Simulation summary

| Crystal | Symmetry | Case | Functional | Result |
|---|---|---|---|---|
| magnesium titanium nitride MgTiN2 | #166 | - | DFT (r2SCAN) | density 4.27 g/cm³; energy above competing phases -120 meV/atom; cohesive energy 5.56 eV/atom |
| copper gallium sulfide Cu2GaS3 | #9 | - | DFT (r2SCAN) | shear modulus 32 GPa; Young's modulus 85 GPa |
| LaCo4B | P6/mmm | (11-21) surface | DFT (r2SCAN) | surface energy 1.8 J/m² |
| magnesium vanadium oxide Mg4VO5 | #87 | - | PBEsol+DMFT at 600 K, paramagnetic | largest instantaneous local moment along one axis by DMFT 2.99 μB; paramagnet's largest lasting local moment along one axis by DMFT 2.92 μB; gap of the paramagnet by DMFT 3.52 eV |
| chalcopyrite copper aluminium disulphide | - | - | derived from the RPA on formation and cohesion (on r2SCAN's orbitals) | formation energy per S atom by the RPA -2.08 eV |
| Bi2In2Se5 | P-3m1 | - | r2SCAN+rVV10 | volume 27 Å³ per atom |
| nickel gallium phosphide Ni5GaP | #123 | - | DFT (r2SCAN) | net moment 0.0 μB per atom |
| erbium molybdenum boride ErMoB4 | #55 | - | DFT (r2SCAN) | volume 10 Å³ per atom |
| Zr-Pd-In compound ZrPd15In4 | #123 | (113) surface | DFT (r2SCAN) | surface energy 1.5 J/m² |
| barium calcium titanium hydride BaCa2Ti2H14 | #139 | - | DFT (r2SCAN) | net moment 0.0 μB per atom |
| AlSr3O4F(101) slab | #140 | - | DFT (r2SCAN) | surface energy 0.9 J/m² |
| lithium zinc indium selenide LiZn2InSe4 | #121 | (101) surface | r2SCAN+rVV10 | surface energy 0.6 J/m² |